* PtIrSnO<sub>6</sub> in Cm, No. 8: r²SCAN+D3(BJ) density 9.127 g/cm³, mean distance to the nearest neighbour 2.033 Å, lattice constant a 12.39 Å, lattice constant b 3.169 Å, lattice constant c 5.582 Å, β of the conventional cell 91.67 °
* Rh<sub>5</sub>IrWV in Amm2, No. 38: r2SCAN meta-GGA density 14.15 g/cm³, mean distance to the nearest neighbour 2.665 Å, lattice constant a 4.320 Å, lattice constant b 5.427 Å, lattice constant c 9.424 Å, mean distance from W to its 12 nearest neighbours 2.694 Å
* ordered Zr<sub>0.25</sub>Ti<sub>0.75</sub>Pd<sub>3</sub> in P-3m1, No. 164: r2SCAN meta-GGA density 10.40 g/cm³, mean distance to the nearest neighbour 2.756 Å, lattice constant a 5.540 Å, lattice constant c 9.078 Å, mean distance from Ti to its 12 nearest neighbours 2.770 Å, mean distance from Zr to its 12 nearest neighbours 2.789 Å
* W<sub>3</sub>MoNb<sub>4</sub>B<sub>4</sub> in Cm, No. 8: r2SCAN meta-GGA density 11.38 g/cm³, mean distance to the nearest neighbour 2.260 Å, lattice constant a 6.518 Å, lattice constant b 6.354 Å, lattice constant c 7.659 Å, β of the conventional cell 102.2 °
* Al<sub>6</sub>Ga<sub>3</sub>InAs<sub>6</sub>Sb<sub>4</sub> in C2, No. 5: HSE06 hybrid DFT density 4.563 g/cm³, mean distance to the nearest neighbour 2.538 Å, lattice constant a 5.916 Å, lattice constant b 29.58 Å, lattice constant c 5.916 Å, β of the conventional cell 90.00 °
* BiBa<sub>2</sub>Sb<sub>3</sub>O<sub>8</sub> in Cm, No. 8: rev-vdW-DF2 density 5.674 g/cm³, mean distance to the nearest neighbour 2.100 Å, lattice constant a 19.75 Å, lattice constant b 4.318 Å, lattice constant c 6.782 Å, β of the conventional cell 98.71 °
* HfZrNiGeSi in Cm: r2SCAN meta-GGA density 8.856 g/cm³, mean distance to the nearest neighbour 2.481 Å, lattice constant a 9.798 Å, lattice constant b 3.891 Å, lattice constant c 9.561 Å, β of the conventional cell 118.0 °
* Os<sub>2</sub>O<sub>2</sub>Br<sub>3</sub>Cl in C2, No. 5: r²SCAN+D3(BJ) density 6.994 g/cm³, mean distance to the nearest neighbour 2.178 Å, lattice constant a 5.255 Å, lattice constant b 11.82 Å, lattice constant c 5.258 Å, β of the conventional cell 90.22 °
* ordered Na<sub>0.5</sub>Li<sub>0.5</sub>O in Cm, No. 8: r2SCAN meta-GGA density 2.544 g/cm³, mean distance to the nearest neighbour 1.845 Å, mean distance from Li to its 5 nearest neighbours 2.013 Å, mean distance from Na to its 5 nearest neighbours 2.355 Å
* W<sub>2</sub>MoNb<sub>2</sub>Ta in C2/m, No. 12: r2SCAN meta-GGA density 13.72 g/cm³, mean distance to the nearest neighbour 2.771 Å, lattice constant a 5.585 Å, lattice constant b 9.072 Å, lattice constant c 8.390 Å, β of the conventional cell 109.0 °
* PbCdKCsO<sub>4</sub> in P2/m, No. 10: r2SCAN meta-GGA density 6.730 g/cm³, mean distance to the nearest neighbour 2.390 Å, lattice constant a 5.975 Å, lattice constant b 3.506 Å, lattice constant c 7.009 Å, β of the conventional cell 111.0 °
* VTiPb<sub>3</sub>SrO<sub>8</sub> in Amm2, No. 38: r2SCAN meta-GGA density 7.989 g/cm³, mean distance to the nearest neighbour 2.115 Å, lattice constant a 5.523 Å, lattice constant b 5.544 Å, lattice constant c 12.71 Å, mean distance from V to its 6 nearest neighbours 1.935 Å